Calculated properties

ScIrCoGe in F-43m, #216 (at 20 GPa) was studied in SCAN, where its net spin moment equals 0.25 μB per atom.

CuMoFe₂Pt₄ in P4/mmm, #123 (+0.75% (001) biaxial strain) was studied in HSE06 hybrid DFT, where its net spin moment equals 0.95 μB per atom.